Calculated properties

With DFT (r2SCAN), we obtain for AuLu4Na3O8 (space group R-3m, rhombohedral) a formation energy of -2.90 eV/atom. Calculations on Pt2IrW (space group Pmmn, orthorhombic) with DFT (r2SCAN) yield a formation energy of -0.23 eV/atom.